Computed values

- 33R-SiC (R3m), electrons: r2SCAN with spin–orbit coupling Seebeck coefficient at 900 K (doping 1e+18 per cm³) -657 μV/K, Seebeck coefficient at 900 K (doping 1e+19 per cm³) -459 μV/K, Seebeck coefficient at 900 K (doping 1e+20 per cm³) -265 μV/K, Seebeck coefficient at 900 K (doping 1e+21 per cm³) -96 μV/K
- hexagonal GeSb2Te4 (R-3m), holes: r2SCAN with spin–orbit coupling (remark: The undoped crystal's own electrons and holes change the coefficient by 10 μV/K or more up to 10¹⁸ per cm³ at 300 K, up to 10¹⁹ at 600 K and up to 10²⁰ at 900 K, and the second set's often at heavier doping and lower temperature too. Those values hang on the gap, and on giving electrons and holes the same relaxation time. r2SCAN usually makes a gap too narrow. HSE06 gives these bands a gap of 0.21 eV) Seebeck coefficient at 900 K (doping 1e+18 per cm³) 43 μV/K